Calculated properties

HISS run on V_Si near the interface of 4H-SiC with SiO2 on both polar c-plane faces, depth 3.2 Å in the 4H-SiC, SiO2 on Si-face (0001), interface 1 (remark: one site in one model; the same calculation in HSE06 missed its lab check) finished: Fermi level above the 4H-SiC VBM at which charge states -1 and -2 have equal formation energy = 2.62 eV, Fermi level above the 4H-SiC VBM at which charge states -2 and -3 have equal formation energy = 3.11 eV